First-principles data

| compound | space group | case | functional | remark | result |
|---|---|---|---|---|---|
| HfZrSi2O8 | I-4 | - | HSE06@PBE | - | calculated band gap 6.40 eV |
| GaAlO3 | R-3 | (0001) surface plane, film thickness 4.5 Å | PBEsol | - | ionization energy 5.89 eV |
| Si3Ge | Imm2 | Ge_i⁰ defect, 32-atom supercell, Si-rich conditions | PBE | doubtful | formation energy 2.58 eV |
| GeSi2C2Sn | P3m1 | Ga substituting for Ge, 11.1% Ga | LDA | - | density of states within about 0.4 eV of the Fermi level 0.123 states/eV per atom |
| MgNiO2 | C2/m | - | B3LYP | - | calculated widest gap near the Fermi level 3.486 eV; calculated gap between filled and empty levels 3.486 eV; largest spin moment on one atom 1.708 μB |
| Ta2Nb2C3 | R3m | (11-20) surface plane, film thickness 4.7 Å | PBEsol | - | surface energy 3.49 J/m2 |
| SbPO5 | C2/c | N substituting for O (site 3 of 3), 1 in 20 | optB88-vdW | - | net spin moment of the cell 1 μB; largest spin moment on one atom 0.779 μB |
| Zn2CdS3 | Cmc21 | (1 0 0) surface plane, film thickness 5.9 Å | r²SCAN | - | ionization energy 6.66 eV |
| MoS2 | - | V_S⁰ defect in a sheet, periodic cell with 36 atoms | AM05 | - | electron affinity 4.65 eV |
| Cu2ZrWO6 | R-3 | - | PBEsol | doubtful | hole mass (harmonic mean over directions) 2.932 m_e |
| TaP | I41md | (1 1 0) surface plane, film thickness 4.7 Å | r²SCAN | - | work function 4.62 eV |
| WSBr | F-43m | (001) surface, 5.0 Å film | PBE | - | electron affinity 4.14 eV |
| PdNiGeSi | Pmn21 | - | SevenNet-0 (machine-learned potential) | doubtful: it relaxed to a cell whose proportions differ from the given one's by over 8% | volume 14.3 Å³/atom |
| SnSiO4 | C2221 | V_Sn⁰ defect, periodic cell with 24 atoms | HSE06@PBE | doubtful | calculated widest gap near the Fermi level 2.309 eV |
| NiClI | R3m | sheet, thickness of 3 layers | HSE03 | doubtful: the run may have ended in a false, metastable or unconverged electronic or spin state | net magnetic moment 0.67 μB/atom |
| ZnIn2Se4 | I-4 | Al substituting for Zn, under +0.75% of biaxial strain in the (001) plane, 1 in 5 | PBEsol | - | lattice constant a 5.718 Å; lattice constant c 11.51 Å; mean distance from the doped site to its 4 nearest neighbours 2.424 Å; change in volume per atom 0.898 % |